Simulation summary

Within r2SCAN+SOC, the (100) face of BaAg₂SnS₂Se₂ (space group #5) (t_film = 4.1 Å) is found to have an electron affinity of 3.59 eV.